First-principles data

crystal; case; theory; remark; thermodynamic transition level ε(+1/-1) relative to the valence band maximum of amorphous In2O3 [eV]; (+1/-1) charge transition level below the CBM of amorphous In2O3 [eV]; thermodynamic transition level ε(+1/-1) relative to the valence band maximum of amorphous HfO2 [eV]; (+1/-1) charge transition level below the CBM of amorphous HfO2 [eV]
near-interfacial H_i defect in an a-HfO2/a-In2O3 stack; host a-In2O3, depth from interface 1: 0.9 Å, bonded neighbors: 1 O at q = +1, 2 In at q = -1; HSE06; "one site in one model; one charge is only metastable; its depth differs with its charge; this method missed its lab check"; 3.70; -1.67; 3.98; 1.57